First-principles data

[HSE06] TaCoNiSi3 in R3m, Au substituting for Co, 1 out of 4 (remark: doubtful: it includes the strain energy of another functional's geometry): ΔE_sub = 2.2 eV
[PET-OMAD-S (machine-learned potential)] In8PAs6Sb in Fmm2, Al substituting for In (next to 2 As, 1 P and 1 Sb), 1 in 16: ΔE_sub = -0.4 eV
[r²SCAN] wurtzite zinc selenide in P63mc, Mo substituting for Zn, 1 out of 18 (remark: doubtful: a missing or small moment may come from starting with too little spin, or none): ΔE_sub = 3.9 eV
[PBEsol] Bi3AsSe3 in P21/m, Cl substituting for Se (site 1 of 3), 1 out of 12 (remark: doubtful: the cells may differ in a second way, such as a distortion that only some of them made, so their differences needn't come from the stated change): ΔE_sub = -0.9 eV
[r²SCAN] MgInAlTe4 in I-4, Ga substituting for In, 1 in 5: ΔE_sub = 0.2 eV
[PBEsol] MnCoGe in P63/mmc, Bi substituting for Co, 1 in 12: ΔE_sub = 4.1 eV
[LDA] SrPd3P in C2/m, Cd substituting for Pd (12-fold site), 1 out of 18 (remark: doubtful: it includes the strain energy of another functional's geometry): ΔE_sub = 0.8 eV
[PBEsol] L12 CrPt3 in Pm-3m, Ir substituting for Pt, 1 in 24: ΔE_sub = 0.2 eV
[MACE-MPA-0 (machine-learned potential)] V2GaC MAX phase, Au substituting for Ga, 1 out of 8: ΔE_sub = 0.5 eV
[PBEsol] cesium hexafluorotitanate in Fm-3m, Sb substituting for Ti, 1 out of 4: ΔE_sub = 6.8 eV
[PBEsol] V5Al3 in C2/m, W substituting for vanadium (next to 4 Al and 8 V), 1 out of 20: ΔE_sub = 0.3 eV
[r2SCAN+SOC] TaMoSiC3 in P3m1, Ge substituting for C (next to 3 Mo and 1 Ta), 1 out of 12: ΔE_sub = 0.8 eV
[PET-OMat-S (machine-learned potential)] RbZn4P3 in R-3m, S substituting for P (4-fold site), 1 out of 12: ΔE_sub = -0.7 eV
[PET-OMAD-S (machine-learned potential)] ZrAu2Al in Fm-3m, Hf substituting for Zr, 1 out of 8: ΔE_sub = 0.2 eV
[r2SCAN+SOC] Mg4PdAg2 in R-3m, Pt substituting for Ag, 1 out of 8: ΔE_sub = -1.6 eV
[SevenNet-0 (machine-learned potential)] Tl3TeO3F3 in R3, Zn substituting for Tl (next to 3 F and 3 O), 1 in 9: ΔE_sub = -0.1 eV